Compound & Space group & Case & Theory & Result \\
\hline
Mg$_{2}$Sc$_{2}$MnS$_{6}$ & C2/m, No. 12 & (110) surface plane, film 10.4 angstroms in thickness & DFT-r2SCAN & surface energy per unit area 0.81 J m-2 \\
FePt$_{2}$Ni & C2/m, No. 12 & - & DFT-PBEsol & polycrystalline P-wave velocity 4.910 km s⁻¹; transverse acoustic velocity v$_{T}$ in polycrystalline form 2.580 km s⁻¹; Θ$_{D}$ (elastic) 363.4 K \\